DFT results

| compound | space group | theory | tuned fraction of short-range exact exchange [%] | mean-square spread of the Wannier orbital chosen for optimal tuning [Å²] |
|---|---|---|---|---|
| pyrochlore Lu₂Sn₂O₇ | - | an optimally tuned hybrid (PBE-based) | 26.3 | 1.02 |
| CaBiS₂I | C2/m | an optimally tuned hybrid (PBE-based) | 46.8 | 2.86 |
| 1T-HfSe2 | P-3m1 | an optimally tuned hybrid (PBE-based) | 30.7 | 2.60 |
| SrHf(BO₃)₂ | R3̄ | an optimally tuned hybrid (PBE-based) | 32.8 | 0.93 |
| kesterite Ag2ZnGeS4 | I-4 | an optimally tuned hybrid (PBE-based) | 27.4 | 2.20 |
| chalcopyrite AgGaSe₂ | I4̄2d | an optimally tuned hybrid (PBE-based) | 30.8 | 2.44 |
| ordered CdSn₀.₅Ge₀.₅P₂ | I4̄ | an optimally tuned hybrid (PBE-based) | 20.5 | 3.08 |
| Sr₂ZnN₂ | I4/mmm | an optimally tuned hybrid (PBE-based) | 14.9 | 2.24 |
| Cu₂MgSiSe₂S₂ | C2 | an optimally tuned hybrid (PBE-based) | 26.2 | 3.54 |
| GaAl4Sb5 | Imm2 | an optimally tuned hybrid (PBE-based) | 28.1 | 3.79 |
| CaSn4Te5 | I4/mmm | an optimally tuned hybrid (PBE-based) | 40.3 | 2.89 |
| K₂CuP | Cmcm | an optimally tuned hybrid (PBE-based) | 24.2 | 3.60 |
| Ag₂AlBS₄ | I4̄ | an optimally tuned hybrid (PBE-based) | 29.2 | 2.16 |
| ordered Mg₀.₅Hg₀.₅Se | I4̄2d | an optimally tuned hybrid (PBE-based) | 35.1 | 2.51 |
| SrGe(PO4)2 | C2/c | an optimally tuned hybrid (PBE-based) | 36.4 | 0.94 |
| CsCuO | Cmcm | an optimally tuned hybrid (PBE-based) | 24.9 | 1.34 |